DFT results

Compound	Space group	Functional	Remark	Energy relative to the R3m phase [meV/atom]
silicon carbide (SiC)	P-6m2	rSCAN	doubtful: it includes the strain energy of another functional's geometry	1474